Crystal, Symmetry, System, Method, Atomic volume [Å³ per atom]
Cd₂STe, Pmn2₁, under 1 GPa, Stillinger-Weber (force field), 28.5
W₂IrCo, Pmmm, -, DFT (r2SCAN), 14.0
Y₃Ir₂Cu, P4/mmm, -, hybrid DFT (HSE06), 20.3
Ca₂O₂Cl₃, C2/m, -3% axial strain in the [100] direction, DFT (r2SCAN), 21.5